Simulation summary

crystal; system; method; remark; integrated spin magnetization in the atom's Voronoi volume [electrons]
diamond cubic silicon; interstitial Zr, charge 0, spin 1, about C3v symmetry, nucleus: Si with 4 Si at 2.33 to 2.49 Å and 1 Zr at 2.82 Å, 2.82 Å from the atom with the most spin, mean of 3 alike; r2SCAN on HSE06 geometries; "the ground state is unsure; not fully relaxed"; 0.071